DFT results

At the r2SCAN+rVV10 level, the (011) face of BaLaAgSe3 (Cmcm, orthorhombic) (outermost layer Ag, subsurface Se) shows an E_SS − E_V (filled surface states) of 0.39 eV and an average surface stress (f_xx + f_yy)/2 (positive in tension) of 0.8 N/m.
At the r²SCAN level, a neutral La vacancy defect (Vac_La) in La3TaO7 (P-1, triclinic) (2i, frac. coords. 0.25 0.47 0.39, μ_La at the La-rich limit) shows a formation energy of 11.32 eV.
According to HSE, a Si–Li defect pair (Si_Hf–Li_i) in monoclinic hafnium dioxide (remark: some electrons of Si_Hf(-2) may be the host's own; some electrons of Li_i(-1) may be the host's own) has a binding energy of the complex (E_F at the CBM, > 0 is attractive) of 1.13 eV.
According to r²SCAN, the (001) face of B-type terbium disilicate (outermost layer O, subsurface O, O and Si) has an outward displacement of the outermost O atoms relative to the slab centre of -0.38 Å.